{"compound": "PtHfSr2O6", "space_group": "Fm-3m", "system": "at 10 GPa", "method": "HSE06", "calculated smallest direct gap [eV]": 3.997, "median energy of the optical transitions [eV]": 9.589}